Calculated properties

[r2SCAN meta-GGA] amorphous In-Ga-O with In:Ga = 2:1, In atom (bonded to 6 O; 3.87 Å from the defect) at an O vacancy (charge +2; the missing O was bonded to 2 In and 1 Ga; nearest metals Ga at 2.0 Å, In at 2.3 Å, In at 2.6 Å, Ga at 2.9 Å and Ga at 3.7 Å) (remark: such values missed their lab check, which had only other elements; a learned potential made the glass): ¹¹⁵In C_Q = -222 MHz, electric-field-gradient (EFG) asymmetry η = 0.56
[r2SCAN meta-GGA] amorphous multicomponent oxide with In, Ga and Zn cations in a mole ratio of 10:1:1, In atom (bonded to 6 O at 2.07 to 2.48 Å) (the lower in coupling of 2 such), quenched, defect-free, sample ID 6 (remark: such values missed their lab check, which had only other elements; a learned potential made the glass): ¹¹⁵In C_Q = 167 MHz, electric-field-gradient (EFG) asymmetry η = 0.32